Calculated properties

Lu2ZrO5 [C2/c] | r²SCAN+rVV10 (remark: doubtful) | direction-averaged hole mass m_h (harmonic mean) 2.299 m_e
SrAlInSnO6 [R3], +2% (11-20) biaxial strain | PBEsol | calculated smallest direct gap 2.819 eV
KLiBe2Sb2 [P-3m1] | PBEsol (remark: without LO-TO splitting) | ω_max(Γ) 469 cm-1
InGaS3 [P21/m] | rVV10 | direction-averaged hole mass m_h (harmonic mean) 0.848 m_e | polycrystalline shear modulus in the Voigt-Reuss-Hill approximation 16.72 GPa | modulus of elasticity (Hill average) 41.97 GPa | isotropic Poisson ratio (VRH) 0.255
Sn6O [P-31m] | HSE06 (remark: without LO-TO splitting) | ω_max(Γ) 132 cm-1
CuInBi [P63mc] | HSE06 | bulk modulus 55 GPa
Pb3HgSn2S6 [C2/m] | PBEsol | mean Hg-site bond distance (CN = 6) 2.810 Å
YInO3 [R3c] | HSEsol (remark: doubtful) | direction-averaged hole mass m_h (harmonic mean) 1.881 m_e
3R-ScCuO2 | N12 (remark: without LO-TO splitting) | ω_max(Γ) 700 cm-1
MgBeGe2As4 [I-4] | SevenNet-l3i5 (machine-learned potential) | formation energy -0.20 eV/atom
Li2ZnGeTe4 [I-4] | PBEsol | electron band mass 0.54 m_e
AcScTeO6 [P312], ε_[0001] = +1%, uniaxial | r2SCAN (remark: without LO-TO splitting) | ω_max(Γ) 696 cm-1
La2AgAu [Amm2] | BEEF-vdW | electronic DOS in a window of about ±0.2 eV centered on the Fermi energy 1.011 states/eV per atom | mean Fermi speed 2.916 10⁵ m/s
Cs2K2OIBr [I4mm] | HSE06 | calculated smallest direct gap 2.554 eV | direction-averaged hole mass m_h (harmonic mean) 2.140 m_e
SnTiTe4 [P2/m], P = 1.5 GPa | HSE06+D3(BJ) | electronic DOS in a window of about ±0.2 eV centered on the Fermi energy 0.279 states/eV per atom
Pb2ZnSSe2 [P-3m1] | TM | formation energy -0.49 eV/atom
FrCoF6 [R-3] | r²SCAN+rVV10 | formation energy -2.12 eV/atom
ZrV5O3 [P31m], keeping the ZrAg5O3 lattice | PBEsol (remark: doubtful: the run may have ended in a false, metastable or unconverged electronic or spin state) | electronic DOS in a window of about ±0.2 eV centered on the Fermi energy 1.166 states/eV per atom | spin polarization near the Fermi level 26.15 % | highest spin magnetic moment among all atomic sites 0.960 μ_B
ordered In0.5Al0.5Se [R3m] | PET-OMAD-S (machine-learned potential) | formation energy -0.61 eV/atom
TiPtNiZn [I-4m2], ε_[100] = -1.5%, uniaxial | LDA | atomic volume 13.0 Å³ per atom
Hf4GaPb [I422] | MACE-MPA-0 (machine-learned potential) | bulk modulus 111 GPa
In2Ga5Sb4As3 [Cm] | PET-OMAD-S (machine-learned potential) | bulk modulus 51 GPa
CaGaSi [Pmmm] | PBEsol | electronic DOS in a window of about ±0.2 eV centered on the Fermi energy 0.351 states/eV per atom | polarization-averaged intraband plasma energy 4.365 eV | direction-averaged resistivity scaling figure of merit (ρ_0λ) 18.61 10⁻¹⁶ Ω m²
GaAlTeS [P3m1] | PBEsol on HSE06 bands+SOC | isotropic average of the electron mobility at room temperature 45.09 cm2/V·s | electron mobility perpendicular to the c axis at room temperature 50.17 cm2/V·s | mobility of electrons parallel to the c axis at room temperature 34.92 cm2/V·s | 300 K electron mobility averaged within the strain plane 50.17 cm2/V·s | cross-plane electron mobility (normal to the strained plane, 300 K) 34.92 cm2/V·s | hole mobility μ_h at room temperature (averaged over directions) 185.5 cm2/V·s